- bare W(110) versus amorphous Si3N4 with 4.3 NH2 and 4.3 NH per nm², initial uptake of bis(cyclopentadienyl)dimethylhafnium after the inhibitor butanal (100 Pa; a layer with a one-molecule gap in each cell wherever it stays), precursor at 10 Pa: transition-state theory on optB88-vdW//r2SCAN+rVV10 (no better than guessing on published processes) (remark: r2SCAN+rVV10 missed its lab check on sticking probabilities; first steps on ideal surfaces, not a film's selectivity; one patch of a glass that a learned potential made; the limits are for a further step that takes 1 s or no time; the slab has a lower form; this approach missed its lab check on selectivity; uptake on W(110) is rough) lower bound on log10 of the ratio of uptake rates, W(110) to Si3N4, at 350 °C 1.4, upper bound for the uptake rate on W(110) relative to that on Si3N4, as log10, at 350 °C 4.3